DFT results

Task: estimate the DD-RSH-CAM result for Si on F's site in rhombohedral YOF (R-3m) (remark: this charge state isn't settled).
Answer: distance from the Si atom to its nearest neighbour, Y (charge -4) 2.53 Å, displacement of the Si atom from the lattice site (charge -4) 0.85 Å, distance from the Si atom to its nearest neighbour, Y (charge -5) 2.60 Å and displacement of the Si atom from the lattice site (charge -5) 1.55 Å